Calculated properties

Crystal, Symmetry, Functional, Remark, Highest Γ-point phonon frequency [cm^-1]
MgPt2In, I4/mmm, PBEsol, without LO-TO splitting, 288
rhombohedral As₃Se₄, R3̄m, rVV10, without LO-TO splitting, 197
Al3AsSb2, I-4m2, PBEsol, without LO-TO splitting, 349
monoclinic Sn₂In₂Cu, C2/c, PET-OMAD-S (machine-learned potential), without LO-TO splitting, 172
orthorhombic AlGaZn₂Ca, Imm2, PBEsol, without LO-TO splitting, 259
tetragonal Pt₇Ti, I4/mmm, MEAM (force field), without LO-TO splitting, 295
tetragonal Ru₃TaSi₂, P4/mmm, PET-OMat-S (machine-learned potential), without LO-TO splitting, 402
rhombohedral Ca₄S₃, R3̄m, PET-OMat-S (machine-learned potential), without LO-TO splitting, 277
hexagonal TaYN₂, P6₃/mmc, PBEsol, without LO-TO splitting, 659
TiNi3, I4/mmm, PBEsol, without LO-TO splitting, 269
trigonal Ni₂PdCo₃, P3m1, MACE-MPA-0 (machine-learned potential), without LO-TO splitting, 257
IrPdGe2, Pmn21, PBEsol, without LO-TO splitting, 267